Calculated properties

Calculations on a (010) slab of MoNiSi (#62) (9.0 Å thin film) with PET-OMAD-S (machine-learned potential) yield a surface energy per unit area of 2.95 J/m². Calculations on a (010) slab of SrZn$_{2}$Al$_{5}$ (#71) (18.3 Å thin film) with MACE-MPA-0 (machine-learned potential) yield a surface energy per unit area of 0.85 J/m². Calculations on the (100) surface of ScNiP (Pnma) (12.5 Å film) with DFT-PBEsol yield a surface energy per unit area of 2.34 J/m². With r²SCAN+SOC, we obtain for a (100) slab of VMoRu (#129) (12.1 Å thin film) (remark: doubtful: it includes the strain energy of another functional's geometry) a surface energy per unit area of 3.07 J/m². Calculations on a (001) slab of La$_{5}$Ir$_{2}$ (#15) (3.6 Å thin film) with optB88-vdW (remark: doubtful: it includes the strain energy of another functional's geometry) yield a surface energy per unit area of 1.23 J/m². Calculations on a (100) slab of TlInF$_{3}$ (#139) (4.3 Å thin film) with hybrid DFT (HSE06) yield a surface energy per unit area of 0.17 J/m². With MS-B86bl, we obtain for a (101) slab of Sr$_{4}$SnP (#123) (17.4 Å thin film) (remark: doubtful: it includes the strain energy of another functional's geometry) a surface energy per unit area of 0.36 J/m². Calculations on a (100) slab of MgTe (#136) (7.8 Å thin film) with hybrid DFT (HSE06) yield a surface energy per unit area of 0.08 J/m².